glassy InGaZnO4, hydroxyl's O at interstitial H (charge +1); r²SCAN with a full core hole (remark: such values missed their lab check; a learned potential made the glass; some sites aren't minima in HSE06; some sites include a lasting rearrangement of the glass); centroid shift of the O K-edge X-ray absorption, same atom with versus without the defect, mean over 4 sites bonded to 2 In: 0.96 eV; average shift in the center of gravity of the O K-edge absorption relative to the same atom without the defect (7 sites with 2 In and 1 Ga nearest neighbors): 0.94 eV; average shift in the center of gravity of the O K-edge absorption relative to the same atom without the defect (9 sites with 1 In and 1 Ga nearest neighbors): 0.97 eV
amorphous In-Ga oxide (In:Ga = 1:5), O atom (of those within 4 Å) whose 1s level changes most at an O vacancy (charge +2); r²SCAN with a full core hole (remark: such values missed their lab check; a learned potential made the glass; some sites aren't minima in HSE06; most sites include a lasting rearrangement of the glass); average shift in the center of gravity of the O K-edge absorption relative to the same atom without the defect (4 sites with 2 In and 2 Ga nearest neighbors): -0.19 eV; average shift in the center of gravity of the O K-edge absorption relative to the same atom without the defect (6 sites with 1 In and 2 Ga nearest neighbors): -0.13 eV
a-InGaO (In:Ga = 1:2), O atom (of those within 4 Å) whose 1s level changes most at an O vacancy (charge +2); LAK with a full core hole on r²SCAN geometries (remark: such values missed their lab check; a learned potential made the glass; some sites include a lasting rearrangement of the glass); average shift in the center of gravity of the O K-edge absorption relative to the same atom without the defect (6 sites with 2 In and 2 Ga nearest neighbors): -0.24 eV; average shift in the center of gravity of the O K-edge absorption relative to the same atom without the defect (16 sites with 1 In and 2 Ga nearest neighbors): -0.15 eV
amorphous In-Ga-Zn-O (In:Ga:Zn = 2:3:1), O atom (of those within 4 Å) whose 1s level changes most at an O vacancy (charge +2); r²SCAN with a full core hole (remark: such values missed their lab check; a learned potential made the glass; some sites include a lasting rearrangement of the glass); average shift in the center of gravity of the O K-edge absorption relative to the same atom without the defect (7 sites with 1 In and 2 Ga nearest neighbors): -0.06 eV; average defect-induced shift in the spectral centroid of the O K edge, same atom with and without the defect, for the 4 absorbing sites bonded to 1 In, 2 Ga and 1 Zn: -0.22 eV